Computed values

* Li8SiO6 in Cm, #8: a calculation of effective masses (r2SCAN on HSE06's structure, without spin-orbit coupling) m_h* along the lightest direction 3.97 m₀, m_h* along the heaviest direction 20.38 m₀, energy separation to the next band at the valence band maximum 0.20 eV, closest approach in energy of the next band to the lowest conduction band in the vicinity of the CBM 2.22 eV, smallest energy separation to the next band among states near the valence band maximum 0.00 eV